Simulation summary

Q: What does HISS give for the (101) surface of Ti6CSb2 in Fm-3m (9.6 Å film)?
A: The calculated band gap is 0.0 eV.

Task: estimate the hybrid DFT (HSE06) result for tetragonal BCoNSc(100) surface in #129 (9.9 Å thin film).
Answer: calculated band gap 0.0 eV

Q: What does hybrid DFT (HSE06) give for cubic CmAs in #225?
A: The calculated band gap is 0.0 eV.

Task: estimate the DFT-PBEsol result for hexagonal Bi2GaHf3Zr3(10-10) surface in #189 (19.7 Å thin film).
Answer: calculated band gap 0.0 eV

Q: What does HSE12s give for orthorhombic Pd5SiZn2(100) surface in #55 (13.4 Å thin film)?
A: The calculated band gap is 0.0 eV.

Q: What does DFT (r2SCAN) give for Mg3ZnW4O16 in C2?
A: The calculated band gap is 3.6 eV.

Q: What does HISS give for half-Heusler PtSbYb?
A: The calculated band gap is 0.0 eV.

Task: estimate the DFT-PBEsol result for Al5Ga3As6Sb2 in Cm.
Answer: calculated band gap 0.3 eV

Q: What does HISS+SOC give for monoclinic AsGaMg in #5?
A: The calculated band gap is 0.6 eV.

Task: estimate the hybrid DFT (HSE06) result for orthorhombic CuRu6Ta5(001) surface in #71 (13.1 Å thin film).
Answer: calculated band gap 0.0 eV

Task: estimate the HISS result for a (100) film of Zr2Ge (about 10 Å thick, with Ti for the outermost Zr).
Answer: calculated band gap 0.0 eV

In experiments on bulk GeN2Zn (Pna21), the band gap is 3.2 eV.
Task: estimate the hybrid DFT (HSE06) result for tetragonal GeN2Zn(110) surface in #122 (9.6 Å thin film).
Answer: calculated band gap 2.7 eV

Task: estimate the HSE12s result for monoclinic HfSeTe in #6 (remark: doubtful).
Answer: calculated band gap 0.3 eV

Q: What does CAM-B3LYP give for rhombohedral As4In4Mg3Se4Zn in #160?
A: The calculated band gap is 3.7 eV.

Q: What does DFT (r2SCAN) give for cubic Al4S3Te in #221?
A: The calculated band gap is 0.0 eV.

Q: What does hybrid DFT (HSE06) give for rhombohedral CdSe4TeZn4(11-20) surface in #160 (6.1 Å thin film)?
A: The calculated band gap is 2.6 eV.

Task: estimate the r2SCAN+rVV10 result for monoclinic Ga2MnO4 in #12 (remark: not the ground state).
Answer: calculated band gap 1.1 eV

Q: What does hybrid DFT (HSE06) give for trigonal Br6CeCs2 in #164?
A: The calculated band gap is 2.7 eV.

Q: What does HISS give for rhombohedral BaSrTe2 in #160?
A: The calculated band gap is 2.7 eV.

Task: estimate the DFT-PBEsol result for a (110) thin film of In3Zr5 (~8 Å slab cut parallel to {101} of the tetragonal parent structure, with Al occupying the outermost In sites).
Answer: calculated band gap 0.0 eV

Q: What does DFT-PBEsol give for tetragonal Ni2Si2Zr(100) surface in #139 (7.5 Å thin film)?
A: The calculated band gap is 0.0 eV.

Task: estimate the hybrid DFT (HSE06) result for monoclinic C5Ca4FeMnNi in #8.
Answer: calculated band gap 0.0 eV

Q: What does hybrid DFT (HSE06) give for a (101) thin film of Co2Fe6N (approximately 8 Å thick, indexed in the ordered unit cell, with Ni on the outermost Co sites)?
A: The calculated band gap is 0.0 eV.

Q: What does HSEsol+SOC give for rhombohedral AuLi2Sn3Sr3 in #155?
A: The calculated band gap is 0.0 eV.